PBE0-D3(BJ) run on gaseous ReI(CO)5 finished: dipole moment = 2.66 D, HOMO energy = -6.86 eV, calculated HOMO-LUMO gap = 4.36 eV, zero-point energy = 114.7 kJ/mol, standard entropy at 298 K = 490 J/(mol K), harmonic wavenumber of the strongest infrared band = 2139 cm-1